rhombohedral LaAlO<sub>3</sub>, Ca<sub>La</sub>-N<sub>O</sub> associate; HSE06 (remark: the host may rearrange around Ca_La–N_O(0)); metastable (0/-1) CTL above the VBM 1.61 eV; metastable (0/-1) CTL below the CBM 3.86 eV
CaSiN<sub>2</sub> (I-42d, no. 122); r2SCAN; electron effective mass including polaronic renormalisation 2.9 m0
Nd2Ti2O5S2 (I4/mmm), Nb on Ti's site, in the growth that favours it most; r2SCAN with HSE06 band edges (remark: further charges may be stable); formation energy at the VBM for charge state +1 -1.52 eV; formation energy at the VBM for charge state 0 0.51 eV
Ti<sub>4</sub>Au<sub>2</sub>Zn<sub>5</sub> (P2/m, no. 10); r2SCAN; principal EFG component V<sub>zz</sub> at the Au site 17.1 ×10²¹ V/m²; electric field gradient asymmetry η at the gold nucleus 0.67; magnitude of e²qQ/h at the Au site 226 MHz; highest-frequency Au NQR line 121 MHz
MgCu2 (Fd-3m); r2SCAN; effective isotropic shear modulus μ 40.7 GPa; E (polycrystalline average) 108 GPa; Poisson's ratio (polycrystalline average) 0.324; elastic modulus C<sub>11</sub> 145 GPa; elastic modulus C<sub>12</sub> 81.3 GPa; elastic modulus C<sub>13</sub> 81.3 GPa; vs experimental value: shear modulus = 36 GPa (Voigt average from measured stiffnesses), C11 = 125 GPa, C12 = 71.7 GPa
Bi<sub>2</sub>Ge<sub>3</sub>S<sub>6</sub> (R3m, no. 160), conduction-band electrons; r2SCAN with spin–orbit coupling (remark: The undoped crystal's own electrons and holes change the coefficient by 10 μV/K or more up to 10²¹ per cm³ at 300 K, up to 10²¹ at 600 K and up to 10²¹ at 900 K, and the second set's often at heavier doping and lower temperature too. Those values, of which some even have their sign reversed, hang on the overlap, and on giving electrons and holes the same relaxation time. r2SCAN can close a real gap. HSE06 gives these bands no gap); Seebeck coefficient (1e+21 cm⁻³ doping, 300 K) 5 uV/K
K6Co3Cl14 (P1); r2SCAN+U+rVV10; effective mass of holes in the a direction 4.8 m0
K<sub>2</sub>HgBrCl<sub>3</sub> (R-3m, no. 166); r2SCAN+rVV10; principal EFG component V<sub>zz</sub> at the Hg site 0.95 ×10²¹ V/m²; electric field gradient asymmetry η at the mercury nucleus 0.00; magnitude of e²qQ/h at the Hg site 8.87 MHz; highest-frequency Hg NQR line 4.44 MHz
interface between Ru(0001) and rutile-structured TiO<sub>2</sub>(110); r2SCAN+rVV10 (remark: this method failed a lab check: a work of adhesion's change between two substrates); work of separation (WoS) 1.21 J/m²; work of adhesion (lesser of the work of separation and twice the metal surface energy) 1.21 J/m²; Young contact angle θ<sub>Y</sub> 129 degrees
layered Li<sub>2</sub>MnO<sub>3</sub> (C2/m, no. 12); r2SCAN with spin–orbit coupling; orbital magnetic moment of manganese with spins along the b axis -0.013 μ_B; manganese orbital moment m<sub>orb</sub> for the [1 0 −0.02] spin direction -0.013 μ_B
amorphous Si<sub>0.7</sub>B<sub>0.3</sub>O<sub>1.85</sub> deposited on monolayer WSe<sub>2</sub>; r2SCAN with hybrid band edges (remark: a learned potential made the glass; this method failed its lab check); CBO (Si<sub>0.7</sub>B<sub>0.3</sub>O<sub>1.85</sub> relative to WSe<sub>2</sub>) 2.665 eV
Sr5P3 (P63/mcm); r2SCAN+rVV10; net spin moment 0.00 μ_B/atom
Cu<sub>2</sub>NiBr<sub>8</sub> (P-1, no. 2); r2SCAN+U+rVV10; hole eff. mass (12° from [1−11]) 1.3 m0; hole eff. mass (24° from [11−1]) 8.1 m0; hole eff. mass (8° from [011]) 15 m0
SrRuOsP<sub>2</sub> (I-4m2, no. 119); r2SCAN; electric field gradient asymmetry η at the phosphorus nucleus 0.19
BaAg2CuV2O8 (P-1), neutral Ba vacancy, Ba-rich; r2SCAN; defect formation energy 9.13 eV
Ba2NiAsN (P4/mmm); r2SCAN; VLT (10 nm film) 52 %